{"compound": "a free-standing (-111) film of 5 cation layers cut from monoclinic (P21/c) ZrO2", "system": "with 2 × (O replaced by 2 F) on each face per 44 Å² cell", "method": "r²SCAN+rVV10", "remark": "not checked against measurements", "mean bond length of F bound to 1 cation (at the face with the higher vacuum level) [Å]": 1.90, "mean Bader charge of F bound to 1 cation (at the face with the higher vacuum level) [e]": -0.67, "average bond length of 2-fold coordinated F at the surface with the higher vacuum level [Å]": 2.12, "mean atoms-in-molecules (AIM) charge per F atom bonded to 2 cations at the face whose vacuum level lies higher [e]": -0.74, "average bond length of 3-fold coordinated F at the surface with the higher vacuum level [Å]": 2.25, "mean atoms-in-molecules (AIM) charge per F atom bonded to 3 cations at the face whose vacuum level lies higher [e]": -0.79}
{"compound": "freestanding (110)-oriented monoclinic HfO₂ (P21/c) thin film with a thickness of 8 cation layers", "system": "exchange of one O for 2 F on both faces, 3 per face per 38 Å² cell", "method": "r²SCAN+rVV10", "remark": "not checked against measurements", "average bond length d_avg of F at the surface (cation coordination number 1) [Å]": 1.88, "Bader charge averaged over surface F atoms with 1 cation–F bond [e]": -0.65, "mean bond length of surface fluorine with 2 cation neighbours [Å]": 2.14, "average Bader charge on surface F atoms bonded to 2 cations [e]": -0.75, "mean bond length of surface oxygen with 3 cation neighbours [Å]": 2.07, "average Bader charge on surface O atoms bonded to 3 cations [e]": -1.27}
{"compound": "freestanding (1̄01)-oriented monoclinic Hf₀.₅Zr₀.₅O₂ (P21/c) thin film with a thickness of 8 cation layers", "system": "alternating Hf/Zr layers, 1 substitution(s) of 2 F for one O per 35 Å² cell on each side", "method": "r²SCAN+rVV10", "remark": "not checked against measurements", "average bond length d_avg of F at the surface (cation coordination number 1) [Å]": 1.90, "Bader charge averaged over surface F atoms with 1 cation–F bond [e]": -0.68, "mean bond length of surface fluorine with 2 cation neighbours [Å]": 2.17, "average Bader charge on surface F atoms bonded to 2 cations [e]": -0.76, "mean bond length of surface oxygen with 3 cation neighbours [Å]": 2.10, "average Bader charge on surface O atoms bonded to 3 cations [e]": -1.30}